tetragonal IrPd2NiGe2 (P-4m2), Ge_Ir⁰, 24-atom supercell
functional: PBE
remark: doubtful: the average over energy may be far from the value at the Fermi level itself, and can even change the other way
density of states within about 0.4 eV of the Fermi level: 0.342 states/eV per atom

1T-titanium diselenide, two-dimensional (2D) nanosheet, 5L
functional: r2SCAN+D3(BJ)
density of states within about 0.2 eV of the Fermi level: 0.222 states/eV per atom

orthorhombic SnGeS2 (Pmc21)
functional: rev-vdW-DF2
hole mass (harmonic mean over directions): 0.791 m_e

monoclinic IrPtSi2 (P21/m), (010) surface plane, 3.6 Å thick
functional: r²SCAN
remark: doubtful: it includes the strain energy of another functional's geometry
surface energy: 1.49 J/m²

TiPdSi2 (P21/m), Sn substituting for Si (9-fold site), 6.25% Sn
functional: PBE
lattice constant a: 4.938 Å
lattice constant b: 3.608 Å
lattice constant c: 6.975 Å
mean distance from the doped site to its 9 nearest neighbours: 2.777 Å
change in volume per atom: 2.245 %

NbW2MoS8 (P-6m2), neutral S vacancy (site 3 of 4), 36-atom cell, from the pure elements
functional: r2SCAN+D3(BJ)
defect formation energy: 3.67 eV

tetragonal Li4OI2 (I4/mmm), two-dimensional (2D) nanosheet, 1-layer
functional: MACE-MPA-0+D3(BJ) (machine-learned potential)
cleavage energy: 0.50 J/m²

rhombohedral GaScAl2O6 (R3)
functional: RPBE
mean electron mass: 0.47 electron masses